| compound | space group | case | theory | atomic volume [A^3/atom] |
|---|---|---|---|---|
| cubic RuRhGa<sub>2</sub> intermetallic | Fm-3m | - | PET-OMAD-S (machine-learned potential) | 13 |
| trigonal ordered Cd<sub>0.5</sub>Zn<sub>0.5</sub>O | P3m1 | -2.4% (0001) biaxial strain | PET-OMAD-S (machine-learned potential) | 14 |